Q: What does transition-state theory on r²SCAN+rVV10 give for the reaction Ru(tmm)(CO)3 → Ru(tmm)(CO)2* + CO* (Ru(tmm)(CO)3 = tricarbonyl(trimethylenemethane)ruthenium) at a full inhibitor layer of benzotriazole (bound by benzotriazole → C6H4N3* + ½ H2; 4.7 per nm²) on bare Cu(111) surface (1.48 nm² supercell, gas pressure 10 Pa) (remark: not checked against measurements; a surface atom is drawn up, over an unknown barrier; from a constrained structure, not a true saddle; the final products' energy is unknown; with estimated vibrations)?
A: The log10(r_net / s⁻¹) per site at 150 °C, competing reactions neglected is -32.8, the log10(r_net / s⁻¹) per site at 250 °C, competing reactions neglected is -26.6 and the log10(r_net / s⁻¹) per site at 350 °C, competing reactions neglected is -22.4.

Q: What does transition-state theory on HSE06-D3(BJ)//r²SCAN+rVV10 give for the reaction O-H* + Ru(EtCp)2 → O-Ru(EtCp)* + EtCpH (Ru(EtCp)2 = bis(ethylcyclopentadienyl)ruthenium) at a full inhibitor layer of acetic acid (bound by AcOH + OH* → C2H3O2* + H2O; 4.1 per nm²), less one molecule per cell, on amorphous TiO2 with 4.1 OH per nm² (1.46 nm² cell, gas at 10 Pa) (remark: not checked against measurements; an unconfirmed saddle; one patch of a glass that a learned potential made; the separated products may be too high; with estimated vibrations)?
A: The log10(r_net / s⁻¹) per site at 150 °C, competing reactions neglected is -15.7, the log10(r_net / s⁻¹) per site at 250 °C, competing reactions neglected is -13.4 and the log10(r_net / s⁻¹) per site at 350 °C, competing reactions neglected is -11.2.